DFT results

Compound & Symmetry & System & Functional & Work function [eV] \\
\hline
Y$_4$PtGa$_3$ & Imm2 & (011) surface plane, terminated by Ga over Ga, Y and Ga & DFT-r2SCAN & 4.1 \\